Computed values

## shorted thin-film capacitor of wurtzite-structured Al$_{0.67}$Sc$_{0.33}$N(0001) with Ti-terminated TiN(111) as top and bottom electrodes, 8 cation planes thick, ordered alloy with zigzag chains of the rarer cation, rock-salt TiN strained to fit the film, abrupt single-domain model, with 2/3 N added for each outermost cation at its top interface, polarized toward the top interface
LDA on r2SCAN+rVV10 geometries results
remark: not checked against measurements; the electrode is strained by up to 5.6%; includes any change in the interface's reconstruction
energy relative to the stoichiometric interface (N$_2$ reference at 0 K, uncorrected): -2.91 eV per N added

## cubic InP [F$\bar{4}$3m, #216], Be-for-In substitution (BeIn), defect charge of -1
r2SCAN results
distance of the beryllium atom from its nominal lattice position: 0.01 Å